Crystal  Space group  Method  Result
Ga<sub>5</sub>NAs<sub>4</sub>  I-4  MACE-MPA-0 (machine-learned potential)  bulk modulus 65 GPa
Ga<sub>3</sub>Al<sub>3</sub>Sb<sub>5</sub>As  P3m1  PBEsol  volume 28 Å³ per atom